Calculated properties

Compound, Symmetry, Case, Method, Remark, Result, lab value
trigonal PdAuSn2, P-3m1, +2% uniaxial strain along [0001], PBEsol, -, V/N 21.1 Å^3/atom, -
rhombohedral InScO3, R32, -, PBEsol, -, me* 0.34 m_e, -
NaLiAl2O4, Pc, -2% biaxial strain in the (100) plane, PBE, -, hole effective mass (harmonic mean over directions) 3.169 m_e; energy difference ΔE with respect to the unstrained lattice 4.662 meV/atom; half-trace of the in-plane stress tensor (compression negative) -3.200 GPa, -
AuCu2, P-3m1, -, PBEsol, -, heat of formation 0.09 eV per atom, -
trigonal ordered In0.5Ga0.5N, P3m1, -, r2SCAN, -, V/N 13.5 Å^3/atom, -
BeHgZn2Te4, P-4m2, Pmm2 order with 57% unlike pairs, PBEsol, -, V/N 27.9 Å^3/atom, -
rhombohedral NiW, R-3m, -, EAM (force field), -, bulk modulus B0 136 GPa, -
trigonal KLiSO, P3m1, -, PBE, -, heat of formation -1.01 eV per atom, -
tetragonal HfCd3, I4/mmm, -, r2SCAN, -, volumetric mass density 10.31 g/cm³; mean distance to the closest neighbouring atom 3.012 Å; lattice parameter a 4.463 Å; unit-cell parameter c 16.67 Å; average distance from the Cd site to its 12 nearest neighbors 3.088 Å, -
rhombohedral ordered Ga0.6Al0.4N, R3m, -, PET-OMat-S (machine-learned potential), -, V/N 11.3 Å^3/atom, -
TaAs, P63mc, -, PET-MAD-S 1.6 (machine-learned potential), -, heat of formation 0.09 eV per atom, -
tetragonal AgCu2AuSn2, I4mm, -1% biaxial strain in the (100) plane, PBE, -, average DOS within approximately ±0.2 eV of the Fermi level 0.338 states/eV per atom; energy difference ΔE with respect to the unstrained lattice 1.790 meV/atom; half-trace of the in-plane stress tensor (compression negative) -1.459 GPa, -
orthorhombic ZnNiB, Pmn21, -, SevenNet-l3i5 (machine-learned potential), -, bulk modulus B0 184 GPa, -
hexagonal Sc2AlP3, P-6m2, at 10 GPa, r2SCAN, -, lattice parameter a 3.571 Å; unit-cell parameter c 9.148 Å; volumetric mass density 3.448 g/cm³; mean distance to the closest neighbouring atom 2.550 Å; minimum first-shell distance around Al 2.510 Å; longest center-to-vertex distance in the Al coordination polyhedron 2.510 Å, -
Cu3Au-type PtCu3, -, -, PBE, -, volumetric mass density 12.36 g/cm³; mean distance to the closest neighbouring atom 2.637 Å; lattice parameter a 3.729 Å; average distance from the Cu site to its 12 nearest neighbors 2.637 Å, a = 3.682 Å (ordered Cu3Au type)
trigonal YbMg2Sb2, P-3m1, -1.5% biaxial strain in the (0001) plane, PET-OMat-S (machine-learned potential), doubtful: it relaxed to a cell whose proportions differ from the given one's by over 8%, energy difference ΔE with respect to the unstrained lattice 3.286 meV/atom; half-trace of the in-plane stress tensor (compression negative) -1.311 GPa, -